| compound | case | theory | remark | result |
|---|---|---|---|---|
| neutral B atom interacting with a neutral As atom in vacuum | lowest electronic state found, relative to the separated-atom limit | scalar-relativistic MP2 | not checked against measurements | interaction potential at an internuclear distance of 0.1 Å 11470.2 eV; interaction potential at an internuclear distance of 0.125 Å 7942.2 eV; interaction potential at an internuclear distance of 0.15 Å 5734.3 eV; interaction potential at an internuclear distance of 0.2 Å 3257.3 eV; interaction potential at an internuclear distance of 0.25 Å 2032.5 eV; interaction potential at an internuclear distance of 0.3 Å 1369.6 eV |
| reaction Ni(iPr-dad)2* → Ni(CH3CH(CH3)NCHCNCH(CH3)CH3)(iPr-dad)* + H* on Si-terminated NiSi2(111) | iPr-dad: 1,4-diisopropyl-1,4-diazabutadiene | harmonic transition-state theory on RPBE//rev-vdW-DF2 | - | log10 of the reverse reaction rate per site in s⁻¹ at unit coverages and 300 °C -5.5; log10 of the reaction probability per gas-surface collision at 300 °C -20.1 |